Simulation summary

CaMg3SiN4 (I41/a), C on N's site, site 16f at 0.05 0.43 0.7 by DD-RSH-CAM → ε(+/0) − Ev 1.41 eV, Ec − ε(+/0) 2.95 eV, ε(0/-) − Ev 2.09 eV, Ec − ε(0/-) 2.27 eV
scandium sesquisulfide (P-1, #2), Al_Sc, on the 2i (0.33, 0.84, 0.48) site by r2SCAN with HSE06 band edges → ε(+/0) − Ev 0.01 eV, Ec − ε(+/0) 2.23 eV
CdSiAsP (I212121, #24), Vac_P by r2SCAN with HSE06 band edges (remark: further charges may be stable) → ε(3+/+) − Ev 0.16 eV, Ec − ε(3+/+) 1.69 eV, ε(+/0) − Ev 0.58 eV, Ec − ε(+/0) 1.26 eV, ε(0/-) − Ev 0.80 eV, Ec − ε(0/-) 1.04 eV
baddeleyite-type hafnia, Sr_Hf-F_O pair by HSE06 (remark: the host may rearrange around F_O–Sr_Hf(+2); a lower state of F_O–Sr_Hf(+2) may be missing; the host may rearrange around F_O–Sr_Hf(+1)) → ε(2+/+) − Ev 0.35 eV, Ec − ε(2+/+) 5.33 eV